Calculated properties

According to DFT (LDA), NiAl (R-3m, rhombohedral) has an electronic density of states near the Fermi level (within about 0.4 eV) of 0.514 states/eV per atom.
According to MS2, TaSiC2 (P6_3mc, hexagonal) has an electronic density of states near the Fermi level (within about 0.4 eV) of 0.347 states/eV per atom.
According to DFT-PBE, a freestanding sheet of Hf3S2Se2Te2 has an electronic density of states near the Fermi level (within about 0.4 eV) of 0.141 states/eV per atom.
According to r2SCAN+rVV10, TaNbAsP (Imm2, orthorhombic) has an electronic density of states near the Fermi level (within about 0.4 eV) of 0.193 states/eV per atom.
At the DFT-PBEsol level, Ag substituting for In in In (Fm-3m) (1 in 27) shows an electronic density of states near the Fermi level (within about 0.4 eV) of 0.455 states/eV per atom.
According to SCAN, a Bi-on-vanadium substitution in HfVTe4 (P2/m, monoclinic) (1 out of 4) has an electronic density of states near the Fermi level (within about 0.4 eV) of 0.455 states/eV per atom, an electron spin polarization in an energy window around EF of 45.84 %, a total spin magnetic moment of the cell of 3.458 μ_B and a largest local spin magnetic moment μ_spin of 1.798 μ_B.
According to r2SCAN+rVV10, neutral interstitial F in Ta2F (Fmmm, orthorhombic) (36-atom supercell) has an electronic density of states near the Fermi level (within about 0.4 eV) of 0.585 states/eV per atom.
At the DFT-PBE level, a neutral Ta interstitial in Hf3TaSe7Te (P3m1) (36-atom cell) shows an electronic density of states near the Fermi level (within about 0.4 eV) of 0.416 states/eV per atom.
At the DFT-r2SCAN level, a Cu-on-Pt substitution in BaPtSb (P-6m2, hexagonal) (1 out of 8) (remark: doubtful) shows an electronic density of states near the Fermi level (within about 0.4 eV) of 0.462 states/eV per atom.
According to DFT-PBEsol, a neutral Cu-on-Co antisite in CoCuAl2 (P4/mmm) (32-atom cell) has an electronic density of states near the Fermi level (within about 0.4 eV) of 0.387 states/eV per atom and a largest local spin magnetic moment μ_spin of 0.003 μ_B.
According to LAK, HfZrN2 (P-3m1, trigonal) has an electronic density of states near the Fermi level (within about 0.4 eV) of 0.243 states/eV per atom.
According to rSCAN, Si3C (P3m1, trigonal) has an electronic density of states near the Fermi level (within about 0.4 eV) of 0.168 states/eV per atom.
According to DFT-PBEsol, Si substituting for In (next to 4 Sb) in In2AlAsSb2 (P3m1) (25% Si) (remark: doubtful) has an electronic density of states near the Fermi level (within about 0.4 eV) of 0.184 states/eV per atom.
According to GFN1-xTB (tight binding), a B-on-C substitution in SiC (I4/mmm, tetragonal) (1-in-16 doping, with +2% equibiaxial strain parallel to (001)) has an electronic density of states near the Fermi level (within about 0.4 eV) of 0.128 states/eV per atom.
According to DFT (LDA), AlB2-type ZrB2 has an electronic density of states near the Fermi level (within about 0.4 eV) of 0.096 states/eV per atom.
At the DFT-r2SCAN level, a neutral C-site vacancy (next to 4 Mo and 2 W) in WMoC2 (Pmm2, orthorhombic) (32-atom supercell) (remark: doubtful) shows an electronic density of states near the Fermi level (within about 0.4 eV) of 0.235 states/eV per atom.